Task: estimate the r2SCAN result for arsenic hopping between interstitial positions in diamond cubic elemental silicon (#227) (path: the lowest for long-range travel, charge -1).
Answer: migration barrier 0.59 eV

Q: What does rev-vdW-DF2 give for surface-bound Ti(C2H5)I3 on aluminum-terminated Al3Ti(110)?
A: The minimum adsorbate–surface Ti–Al distance is 2.77 Å, the shortest Ti_ads–Ti_surf distance is 2.79 Å, the minimum adsorbate–surface C–Al distance is 2.14 Å, the minimum adsorbate–surface I–Al distance is 2.71 Å, the length of the Ti–C bond in the adsorbed state is 2.42 Å and the length of the Ti–H bond in the adsorbed state is 2.08 Å.

Task: estimate the r2SCAN result for Ga on As's site at the As core of the 90° Shockley partial in gallium monoarsenide (GaAs) (#216) (Burgers vector 1/6⟨112⟩, line along ⟨110⟩, glide plane (111), core structure: glide set, with the double-period reconstruction, one defect per 16.0 Å of line) (remark: this method missed its lab check in Si; includes the potential of a charged line, which depends on the cell).
Answer: defect–dislocation interaction energy at E_F = E_g/2 above the VBM, attraction counted as positive, charge -2 at the core and -1 in bulk 1.83 eV, defect–dislocation interaction energy at defect charge q = -1, with attraction counted as positive 1.68 eV and defect–dislocation interaction energy at defect charge q = -2, with attraction counted as positive 1.87 eV

Task: estimate the DD-PBE0 on HSE06 geometries result for an oxygen vacancy defect in corundum (aluminum(III) oxide) (charge +1, spin 1/2, about C2 symmetry).
Answer: sum of Al atomic spin populations 0.67 electrons and sum of O atomic spin populations 0.32 electrons